crystal; space group; case; method; remark; E_form [eV]
Ca2HfTaN4; P2/m; neutral Hf vacancy, pure-element reservoirs, 32-atom supercell; HSE06; doubtful: it includes the strain energy of another functional's geometry; 4.38